Simulation summary

| compound | space group | measured | theory | result |
|---|---|---|---|---|
| O3Sb2 | Pccn | density = 5.7 g/cm³ (valentinite); O3Sb2 (phase not stated): cohesive energy = 4.0547 eV per atom (0 K) | r2SCAN meta-GGA | density 5.66 g/cm³; energy above competing phases -55 meV/atom; cohesive energy 4.13 eV/atom |
| O6PbSrTi2 | I4mm | - | r2SCAN meta-GGA | formation energy -3.0 eV/atom |